r²SCAN+rVV10 run on wurtzite ZnS with Cd on 50% of the cation sites, stress-free, one quasi-random Zn24Cd24S48 cell, lowest unconstrained path found for polarization reversal in 48 formula units (remark: not checked against measurements) finished: switching barrier = 78.3 meV per formula unit